DFT results

At the r2SCAN+rVV10 level, the reaction Si-O + HCl → Si-Cl + H-O of one molecule with one Si-O bond in SiO<sub>2</sub> (amorphous, Si:OH = 6:1, model formula Si<sub>36</sub>O<sub>75</sub>H<sub>6</sub>) (at one typical 1.64 Å bond of the attacked SiO4 unit, leaving O shared by 2 Si with a bond angle of 132°, transition-state values) (remark: the glass is a bond-switching model; the highest of 2 saddles) shows an imaginary normal-mode frequency with the remainder of the glass matrix immobilized of 722 cm⁻¹, a distance between the attacked Si and the leaving O of 1.72 Å, a distance of the molecule's chlorine atom from the attacked silicon atom of 2.58 Å, a distance of the transferred hydrogen atom from the molecule's chlorine atom of 1.64 Å and a distance d(O–H) between the leaving and transferred atoms of 1.17 Å.
At the ωB97M-V/SMD//B3LYP-D4 level, aqueous-phase Si–N bond breaking by HF in silicon nitride modeled by the Si(OH)<sub>3</sub>-N(SiH<sub>3</sub>)<sub>2</sub> cluster (with 3 extra explicit water molecules and 1 M etchant, via an associative route) (remark: this method missed its lab check; the change with temperature is unreliable; ωB97M-V's Si-N barriers are far below those from measured etch rates) shows a maximum Gibbs energy rise from the reactants or any minimum to a later transition state at 80 °C of 74.0 kJ/mol and a log10 of the pseudo-first-order Eyring rate constant per bond in s⁻¹ at 80 °C and 1 mol/L etchant of 1.9.